Computed values

Q: What does HSE06 give for the S-for-N substitution at a threefold N bonded to two Ga and one Al, close to the interface between SiO2 and the polar faces of Al0.25Ga0.75N (1.1 Å into the Al0.25Ga0.75N from interface 2, the N face, (000-1), of Al0.25Ga0.75N against SiO2) (remark: one site in one model)?
A: The net spin moment (charge state 0) is 0.00 μB, the length of the S atom's shortest bond, to Ga (charge state 0) is 2.223 Å and the intrinsic atomic orbital (IAO) charge of the S atom (charge state 0) is -0.19 e.

Task: estimate the r²SCAN+rVV10 on r²SCAN geometries result for cleavage through a sheet of Al on Ru sites in the (0001) plane of Ru (P6_3/mmc) (7.9 Al per nm² or 1 per 2 primitive cells of the plane, neutral cell, cut between atomic planes 2.13 Å apart) (remark: not checked against measurements; r2SCAN probably overstates the clean faces' magnetism).
Answer: relaxed work of separation (both faces together) 5.40 J/m²

Task: estimate the RPBE//rev-vdW-DF2 result for the reaction WH2Cp2(g) + 20 O3(g) → W(s) + 10 CO2(g) + 6 H2(g) + 20 O2(g) (remark: this method missed its lab check, putting depositions too far uphill).
Answer: electronic reaction energy -70.13 eV, reaction free energy with each gas at 1 bar (200 °C) -80.43 eV, reaction free energy with each gas at 1 bar (300 °C) -82.47 eV and reaction free energy with each gas at 1 bar (400 °C) -84.48 eV

Task: estimate the HSE06 result for a Li–Hf defect pair (Li_Al–Hf_Al) in AlN (charge +1, spin 1, about Cs symmetry, nucleus: Al with 4 N at 1.87 to 1.89 Å, 1.89 Å from the atom with the most spin, mean of 2 alike, the lower in isotropic coupling's size of 2 such) (remark: the isotropic part lacks core polarization).
Answer: isotropic ²⁷Al hyperfine coupling a -13.8 MHz and axial ²⁷Al hyperfine coupling b (A∥ = a + 2b) 0.59 MHz

Task: estimate the PBEsol on r²SCAN geometries result for a Ta substitutional on Al in PtAl2 (Fm-3m) (remark: not checked against measurements).
Answer: solution energy (against bulk Ta and bulk Al) 1.48 eV

Q: What does HSE06 give for a vacancy–S defect pair (V_Zn–S_O) in ZnO (charge -1, spin 1/2, about Cs symmetry, nucleus: S with 3 Zn at 2.30 to 2.31 Å, part of the defect and with the most spin) (remark: this charge is never the stable one)?
A: The quadrupole coupling eQVzz/h of ³³S is -30.8 MHz, the field-gradient asymmetry η is 0.02, the net spin on the atom (in its Voronoi cell) is 0.558 electrons, the net s spin on the atom (in its PAW sphere) is 0.026 electrons, the net p spin on the atom (in its PAW sphere) is 0.353 electrons and the net d spin on the atom (in its PAW sphere) is -0.001 electrons.

Task: estimate the PBEsol result for the band of the O-H stretch of OH bonded to Si (one mode per cell) at the reacting site after the step O-SiMe3* + SiCl4 → O-SiCl3* + SiMe3Cl (earlier: SiMe3(NMe2) binds at O-H and loses NMe2 as HNMe2) on OH-terminated α-cristobalite SiO2(101) with 4.9 single Si-OH groups per nm² (1.6 nm² cell) (remark: not checked against measurements; the product may have lower forms).
Answer: infrared intensity (per cell, field normal to the surface) 44 km/mol

Task: estimate the ωB97M-V/SMD//B3LYP-D4 result for the first intermediate in the aqueous cleavage of the Si-O bond of Si(OH)F2-OSiH3 (a cluster model of SiO2) by water (4 further explicit waters, in pure water, associative path; at this point: adduct).
Answer: Si-O Wiberg bond order (bond to the leaving group) 0.69, intrinsic atomic orbital charge on the central Si 1.98 e and intrinsic atomic orbital charge on the leaving O -1.03 e

Task: estimate the ωB97M-V//r²SCAN+rVV10 result for the reaction SiF4(g) → SiF3* + F* (dissociative adsorption) at neighbouring atoms of two dimers in one row (bare Si and bare Si) on otherwise H-saturated Si(001)(2×1) (2.36 nm² cell) (remark: r2SCAN+rVV10 missed its lab check on barriers).
Answer: activation barrier (from the adsorbed state) 0.22 eV, transition-state energy (relative to the separated reactants) -0.04 eV, reverse barrier 2.34 eV and overall barrier (largest rise from any state to a later one) 0.22 eV

Task: estimate the HISS result for interstitial H in amorphous In-Hf oxide (In:Hf = 5:1) (155-atom sample no. 1) (remark: a learned potential made the glass; the activation energy is too high, to judge by measurements on In-Ga-Zn oxides).
Answer: long-range migration barrier from the deepest site (charge +1) 1.55 eV

Q: What does r²SCAN+rVV10 give for the reaction B-N + CH3OH → B-OCH3 + H-N of one molecule with one B-N bond in amorphous SiBCN (hydrogen content 8 at.%, cell composition Si28B24N54C8H10) (at one 1.44 Å bond picked as typical, with the attacked B bonded to 2 N and 1 C, and the leaving N to 2 B and 1 Si at angles of 117° and 121° to the bond, in the product) (remark: the glass is a bond-switching model; the attacked bond doesn't fully break)?
A: The Bader charge of the attacked B is 2.24 e, the Bader charge of the leaving N is -2.00 e, the Bader charge of the molecule's O is -1.37 e and the Bader charge of the transferred H is 0.45 e.

Q: What does rev-vdW-DF2 give for the splitting of surface-bound NbF5 into adsorbed NbF4 and one fluorine adatom on the silicon-terminated (10-12) face of NbSi2 precovered with 5.2 iodine atoms per square nanometer (1.53 nm² cell) (remark: this method missed its lab check on clean surfaces' barriers; the saddle is mainly another motion than the bond's breaking; it binds differently on the clean surface)?
A: The energy of the transition state less that on the clean surface, both relative to the gas is 0.53 eV.